Q: What does r²SCAN give for a Ga atom (bonded to 5 O; 3.59 Å from the defect) at an O vacancy holding one H (charge +1; as H on metal; the missing O was bonded to 1 In, 2 Ga and 1 Zn; nearest metals Zn at 2.0 Å, Ga at 2.2 Å, In at 2.3 Å, Zn at 3.3 Å and Ga at 3.4 Å) in InGaZnO<sub>4</sub> in the amorphous phase (remark: such values missed their lab check; a learned potential made the glass; includes a lasting rearrangement of the glass)?
A: The quadrupole coupling C_Q of ⁷¹Ga is 15.2 MHz and the field-gradient asymmetry η is 0.25.